Simulation summary

We ran r2SCAN on HSE06 geometries on a Ru$_{\mathrm{In}}$ center in c-indium sesquioxide (charge +1, spin 1, on the In site with 6 O at a mean 2.18 Å, about Ci symmetry, nucleus: In with 6 O at 2.13 to 2.25 Å, 3.35 Å from the atom with the most spin, mean of 2 alike) and found that its quadrupole coupling eQVzz/h of ¹¹⁵In is 132 MHz and its net spin on the atom (in its Voronoi cell) is -0.001 electrons.